DFT results

[DFT-PBE] Si4GeC3 (space group P-43m), +1% uniaxial strain along [111]: cell parameter a = 4.696 Å, volumetric mass density = 3.545 g/cc, mean nearest-neighbor separation = 2.005 Å, minimum first-shell distance around Ge = 2.218 Å, longest Ge–X distance (X = first-shell neighbor) = 2.224 Å, average lateral strain = -0.166 %